Calculated properties

fivefold site on the (01-12) surface of GaF3, ligand transfer F* + TiCl4 → Cl* + TiFCl3, which hands Cl to a top Ga atom (originally bonded to 5 F), 2.01 nm^2 surface supercell by RPBE//r2SCAN+rVV10 (remark: not checked against measurements; the ligand ends on another atom) -> energy of the separated products relative to the separated reactants -0.37 eV, E_des(product) -0.78 eV
electron-attachment-induced cleavage of vapor-phase InHF2 into neutral InF2 and the atomic hydrogen anion by PBE0-D3(BJ)//ωB97X-D3(BJ) (remark: not checked against measurements) -> thermochemical reaction threshold ΔE(0 K) 2.19 eV
Al2La in Fd-3m, cubic, La_Al defect by PBEsol + dilute-defect thermodynamics with r2SCAN vibrations (remark: not checked against measurements) -> log10 ceq (per lattice site) at 400 °C, stoichiometric composition -12.9, base-10 logarithm of the equilibrium number of defects per lattice site at 400 °C in off-stoichiometric material with 0.2 at.% excess aluminum -21.4, base-10 logarithm of the equilibrium number of defects per lattice site at 400 °C in off-stoichiometric material with 0.2 at.% excess lanthanum -2.7
RuTi in Pm-3m, cubic, vacancy-mediated migration of Mo, Ti-substitutional, in a pair with V_Ti, rich limits at Δμi = 0 or zero vacancy formation energy, whichever is reached first, without other compounds by RPBE on r2SCAN geometries (remark: the same calculation in r2SCAN missed its lab check; diffusion in real samples may be far faster) -> activation energy of diffusion with equilibrium vacancies, Ru-rich 4.66 eV, activation energy of diffusion with equilibrium vacancies, Ti-rich 6.14 eV
δ′-Al3Li, (001)-oriented single crystal, current direction [100], completely diffuse boundary scattering at the surfaces by r2SCAN + a Boltzmann size-effect model (remark: not checked against measurements; its bulk resistivity comes from a calculation that missed its lab check) -> 295 K resistivity of a square nanowire, 5 nm × 5 nm cross-section 21.8 micro-ohm cm, 295 K resistivity of a square nanowire, 10 nm × 10 nm cross-section 13.1 micro-ohm cm, 295 K resistivity of a square nanowire, 20 nm × 20 nm cross-section 8.65 micro-ohm cm
Cu monomer on W(110) with a quarter of the first-layer atoms replaced by Zr by r2SCAN+rVV10 (remark: not checked against measurements; the added element's arrangement is assumed) -> lowest-barrier direction's hop activation energy 0.797 eV
monoclinic gallium oxide, C_Ga defect, tetrahedral Ga site, charge +1, C relaxed off the site, no free-carrier scattering, 1e20 defects/cm³, axes b < c < a by HSE06 (partly with r2SCAN force constants) + T-matrix and Boltzmann transport (remark: the same calculation in r2SCAN missed its lab check on dopants that give free carriers; the defect's scattering is probably a little low) -> lattice thermal conductivity along the a axis at 300 K 10.0 W/(m·K), phonon thermal conductivity in the b direction at 300 K 15.7 W/(m·K), κ_lat normal to the ab plane at 300 K 13.7 W/(m·K)
Co(CH2CHCH2)(CO)3 on the Al/Co-terminated (110) surface of CoAl by rev-vdW-DF2 (remark: this method missed its lab check on binding energies) -> ΔG_ads (harmonic approximation, 200 °C, 10 Pa) 0.70 eV, ΔG_ads (harmonic approximation, 300 °C, 10 Pa) 0.98 eV, ΔG_ads (harmonic approximation, 400 °C, 10 Pa) 1.27 eV
homoepitaxial Ru adatom at the A step of Ru(0001) (square microfacet, Ti in every third edge site) by transition-state theory on RPBE with PBEsol's prefactor (remark: the same calculation in r2SCAN+rVV10 missed its lab check on barriers; the adatom is metastable, as it's lower once it enters or rearranges the surface; the added element's arrangement is assumed) -> rate constant k(25 °C) per path for hops along the step's lower edge 1.6e-06 s⁻¹, rate constant k(100 °C) per path for hops along the step's lower edge 0.0080 s⁻¹, rate constant k(250 °C) per path for hops along the step's lower edge 130 s⁻¹, rate constant k(400 °C) per path for hops along the step's lower edge 30000 s⁻¹
reaction MoO(OH)Br2* + H* → MoOBr2* + H2O* on the Mo(111) surface by r2SCAN+rVV10//rev-vdW-DF2 (remark: the same calculation in rev-vdW-DF2 missed its lab check; the barrier may be far too high, as the path may not begin at the reactant's lowest pose; only an estimate, as no saddle converged; further bonds break past the saddle) -> barrier height from the separately adsorbed reactants 1.36 eV
amorphous indium gallium zinc oxide with an atomic ratio of In:Ga:Zn = 1:2:1, O atom (bonded to 1 Ga and 2 Zn at 1.84 to 1.95 Å), defect-free, melt-quenched sample 1 by LAK on r2SCAN geometries (remark: such values missed their lab check; a learned potential made the glass) -> ¹⁷O QCC (C_Q) 5.26 MHz
amorphous Ga-Zn oxide (Ga:Zn = 1:5), Zn atom (bonded to 3 O; to 4 O without the defect; 3.64 Å from the defect) at interstitial H (charge -1; as a hydroxyl; nearest metals Zn at 2.4 Å, Zn at 2.4 Å, Zn at 2.6 Å, Zn at 2.6 Å and Zn at 3.3 Å) by LAK on r2SCAN geometries (remark: such values missed their lab check; a learned potential made the glass; it may ionize in a larger cell; metals trap two of the electrons, and in HSE06 such forms are almost never as stable as charge +1; includes a lasting rearrangement of the glass) -> ⁶⁷Zn quadrupolar coupling constant C_Q 20.3 MHz
Al substituting for Sc at the coincidence interface of Al3Sc(111) with Ta-terminated WC-type TaN(0001), substituting for Sc 3.6 Å from the interface plane, one antisite atom per 0.87 nm², matched at 1:4 surface cells, rotated by 0°, TaN strained by -1.6% and -1.6% by DFT (r2SCAN) (remark: not checked against measurements; an idealized interface, with no sites tried inside the TaN) -> ΔE_seg from a substitutional site in bulk Al3Sc (negative = attractive) -0.08 eV
gas-phase dissociative ionization e⁻ + MeSO3H → CH3SO3⁺ (rearranged) + H + 2 e⁻, parent molecule: methanesulfonic acid by B2GP-PLYP-D3(BJ)//ωB97X-D3(BJ) (remark: not checked against measurements) -> thermochemical reaction threshold ΔE(0 K) 13.03 eV
CHC overlayer on Co(0001), cell cross-section 0.85 nm^2 by r2SCAN+rVV10//rev-vdW-DF2 (remark: not checked against measurements) -> integral formation energy per adsorbate at 1.2 nm⁻², CH4(g)/H2(g) references 2.75 eV
gaseous TaOF, name: fluorooxotantalum by ωB97X-D3(BJ) -> mode 1 harmonic frequency (3 modes sorted low to high) 214 cm-1, mode 2 harmonic frequency (3 modes sorted low to high) 681 cm-1, mode 3 harmonic frequency (3 modes sorted low to high) 1056 cm-1
gaseous SnMe3(dmp)⁺, doublet, rearranged, cation of: (3-dimethylaminopropyl)trimethyltin by ωB97X-D3(BJ) -> Hirshfeld charge on Sn 0.58 e, spin population (Hirshfeld) of the tin atom 0.04
Ir(111) with 3.9 O per nm² on its terrace, etch step *IrO2 + *O → IrO3(g) (the Ir is an adatom, and takes O from the terrace), 1.02 nm² cell by r2SCAN+rVV10 (remark: not checked against measurements) -> ΔE to the adsorbed final state, prior to desorption 0.93 eV
dissociative ionization of gas-phase HfF(NH3) by electron impact to give Hf(NH3)⁺ + F + 2e⁻ by CCSD(T)//ωB97X-D3(BJ) (remark: not checked against measurements; spin-contaminated) -> thermochemical reaction threshold ΔE(0 K) 12.52 eV
gas-phase dissociative ionization e⁻ + Mo(NtBu)Br → MoBr⁺ + NtBu + 2 e⁻ by r2SCAN-D4//ωB97X-D3(BJ) (remark: not checked against measurements) -> thermochemical reaction threshold ΔE(0 K) 12.76 eV
rutile tin dioxide, P_O defect, q = +5, P relaxed off-site to a vacancy–interstitial-like geometry, no electron–phonon scattering, isotropic average by r2SCAN + T-matrix and Boltzmann transport (remark: this method missed its lab check on dopants that give free carriers; the defect's scattering is probably a little low; its structure depends on the supercell's size) -> kL (300 K, defect conc. 1e17 cm⁻³) 47.0 W/(m·K), phonon heat conductivity for 1 × 10¹⁸ defects per cubic centimetre at 300 K 45.8 W/(m·K), phononic thermal conductivity at 300 K with 1 × 10¹⁹ defects per cubic centimetre 37.8 W/(m·K), lattice contribution to the thermal conductivity at 300 K with 1 × 10²⁰ defects per cm³ 18.4 W/(m·K), kL (300 K, defect conc. 1e21 cm⁻³) 6.09 W/(m·K)
Si (silicon) in Fd-3m, cubic, fully relaxed (111)[-1-12] shear deformation by DFT (r2SCAN) (remark: past the first instability in r2SCAN) -> strain normal to the shear plane at 24.5% shear strain 1.3 %, strain normal to the shear plane at 26.2% shear strain 1.3 %, strain normal to the shear plane at 28% shear strain 1.1 %
(2×1)-reconstructed Ge(100) surface with each dimer atom capped by a single H, band of the bend of GeH bonded to three Ge (2 modes per cell) at the reacting site before the step Ge-H* + SiMe3(NMe2) → Ge-NMe2* + SiHMe3, supercell cross-section 1.3 nm² by rev-vdW-DF2 -> intensity-weighted band centre (harmonic) 516 cm-1
periclase (magnesium oxide), Sb_Mg defect, +3 charge state, 1 × 10²⁰ defects per cm³, excluding phonon scattering by free carriers by PBEsol (partly with r2SCAN force constants) + T-matrix and Boltzmann transport (remark: the same calculation in r2SCAN missed its lab check on dopants that give free carriers) -> mean phonon-defect scattering rate τ⁻¹ at 2 THz from the mass perturbation VM alone 2.7 ns⁻¹, mean phonon-defect scattering rate τ⁻¹ at 3 THz from the mass perturbation VM alone 39 ns⁻¹, mean phonon-defect scattering rate τ⁻¹ at 4 THz from the mass perturbation VM alone 400 ns⁻¹, mean phonon-defect scattering rate τ⁻¹ at 6 THz from the mass perturbation VM alone 62 ns⁻¹, mean phonon-defect scattering rate τ⁻¹ at 8 THz from the mass perturbation VM alone 26 ns⁻¹, mean phonon-defect scattering rate τ⁻¹ at 12 THz from the mass perturbation VM alone 20 ns⁻¹